Calculations on BeCdSe$_2$ (I$\bar{4}$2d, tetragonal) with TASK yield a calculated VBM–CBM gap of 3.24 eV.